Computed values

| compound | symmetry | case | theory | binding energy Eb of the least strongly bound lithium atom [eV] | Li extraction potential at the weakest-binding occupied site [V] | partial atomic volume of the most easily extracted lithium atom [Å^3] | change in total magnetization of the cell upon extraction of one lithium atom [μ_B] |
|---|---|---|---|---|---|---|---|
| lithium manganese(III,IV) oxide | Imma | element: Li | r2SCAN+U | 4.04 | 4.04 | 3.2 | -1 |